First-principles data

* wurtzite-stannite Cu₂CdGeS₄, mercury substituting for cadmium, 12.5% Hg substitution: DFT (r2SCAN) calculated largest E_g near the Fermi energy 0.733 eV, calculated occupied-unoccupied gap 0.733 eV [measured: undoped Cu2CdGeS4 (wurtz-stannite, Pmn21): band gap 2.0 eV (300 K, average or recommended value)]
* Fe₃PtNi₃ (No. 107): DFT (PBEsol) (remark: doubtful: it relaxed to a cell whose proportions differ from the given one's by over 8%) volume per atom 11.6 Å3/atom
* β-Mn-type Mo₃Al₂C (001) surface, 6.8 Å thick film: hybrid DFT (HSE06) E_vac − E_F 4.32 eV
* CaZrP2 (R-3m), Ti substituting for Zr, 1 in 7: DFT (r2SCAN) substitutional energy 1.06 eV